First-principles data

| crystal | symmetry | case | theory | remark | result |
|---|---|---|---|---|---|
| aminated (001)-oriented monoclinic HfO2 with surface densities of 3.8 nm⁻² for bridging NH2 and 3.8 nm⁻² for bridging OH | - | surface Hf atom (bonded to 6 O, and to F of the adsorbate; 1.6 Å below the adsorbate-free surface's top heavy atom) beside reacted F2 (split into F (on N) and F (on Hf)), coverage 0.95 per nm² | PBEsol ΔSCF on r2SCAN+rVV10 geometries | its lab check passed, but had no case like this; the surface is metastable, as it has a lower form; its calibration, in a metal, may not carry over; other products may be lower; less sure for a transition metal in a compound | Hf 4f7/2 BE (vs. E_vac of the adsorbate-free surface, one-point calibration to experiment) 20.62 eV |
| substitutional Mg at the Ga dangling-bond site (three N neighbours) near the interface between Si3N4 and the polar faces of GaN | - | 0.6 Å into the GaN from interface 1, the Ga face, (0001), of GaN against Si3N4 | HSE06 | one site in one model; a hybrid's energy for a metal is a doubtful reference; not checked against measurements | passivation reaction energy (negative if exothermic) exchanging atoms with hcp Mg and α-Ga (Fermi level at mid-gap of GaN) -0.54 eV |
| Ag | Fm-3m | vacancy-assisted tungsten migration, on Ag's site, paired with a vacancy of Ag | RPBE on r2SCAN geometries | - | W magnetic moment at the saddle point 2.84 μB |
| amorphous multicomponent oxide with In, Ga and Zn cations in a mole ratio of 1:3:6 | - | Zn atom (bonded to 3 O and 1 H; to 4 O without the defect; 1.75 Å from the defect) at an O vacancy holding one H (charge +1; as H on metal; the missing O was bonded to 1 Ga and 3 Zn; nearest metals Zn at 1.6 Å, Ga at 2.3 Å, Zn at 2.5 Å, Ga at 3.0 Å and Zn at 3.2 Å) | HSE06 on r2SCAN geometries | such values missed their lab check; a learned potential made the glass | C_Q(⁶⁷Zn) -15.4 MHz |
| rutile SnO2 | - | vanadium incorporated on the tin sublattice, charge 0, spin 1/2, about D2h symmetry, nucleus: Sn with 6 O at 2.06 to 2.08 Å, 3.7 Å from the atom with the most spin, mean of 4 alike | r2SCAN on HSE06 geometries | - | spin density integrated over the atom's Voronoi cell 0.003 electrons |
| amorphous indium gallium oxide with an atomic In:Ga ratio of 1:5 | - | O atom (neighbours Ga at 1.81 Å (which has 4 O), Ga at 1.84 Å (4 O), Ga at 2.06 Å (6 O)), defect-free, quenched sample 3 | LAK ΔSCF on r2SCAN geometries | not checked against measurements; a learned potential made the glass | O 1s binding energy relative to the average for oxygen in the defect-free film 0.20 eV |
| orthorhombic Hf0.5Zr0.5O2 between TiN(111) electrodes | - | Zr atom (bonded to 4 O at 2.08 to 2.35 Å and 1 Ti at 3.72 Å; 1.9 Å from the defect's centre; 2.8 Å into the orthorhombic Hf0.5Zr0.5O2 from the electrode's outer plane that the polarization points towards) at an O vacancy (4.4 Å into the orthorhombic Hf0.5Zr0.5O2 from the electrode's outer plane that the polarization points towards) in a stack | PBEsol ΔSCF on r2SCAN geometries | atoms' shifts narrowly missed their lab check; one small model of the interface; the stack's own moments are left out; without the defect, a final state screened by an electron from the metal, up to 1 eV under the poorly screened one; a final state screened by an electron from the metal, up to 1 eV under the poorly screened one | Zr 3d chemical shift relative to the same atom in the absence of the defect -0.41 eV; initial-state term of ΔE_B(Zr 3d) relative to the same atom in the defect-free model -0.62 eV; Zr 3d chemical shift due to final-state effects, relative to the same atom in the defect-free system 0.21 eV |
| amorphous multicomponent oxide with In, Ga and Zn cations in a mole ratio of 2:3:1 | - | O atom (bonded to 2 Ga and 1 Zn at 1.80 to 1.97 Å), defect-free, quenched sample 6 | LAK on r2SCAN geometries | such values missed their lab check; a learned potential made the glass | ¹⁷O C_Q 5.04 MHz |